formula  space group  functional  result
CdCrSn  P4/nmm  optB86b-vdW  net magnetic moment 0.00 μB/atom
Cu4SnSb  R-3m, No. 166  HSE06  volume 17.1 Å³/atom
ordered Mg0.2Cd0.2Zn0.6Se  R3m, No. 160  PET-OMat-S+D3(BJ) (machine-learned potential)  lowest optical phonon at the zone centre (negative if imaginary) 25.33 cm⁻¹; mean lattice thermal conductivity at 300 K 4.710 W/(m K); lattice thermal conductivity across the c axis at 300 K 5.738 W/(m K); lattice thermal conductivity along the c axis at 300 K 2.652 W/(m K); mean lattice thermal conductivity at 300 K with a single isotope of each element 4.862 W/(m K)
ordered In0.5Al0.5Cl3  C2, No. 5  r2SCAN+D3(BJ)  lowest optical phonon at the zone centre (negative if imaginary) 84.12 cm⁻¹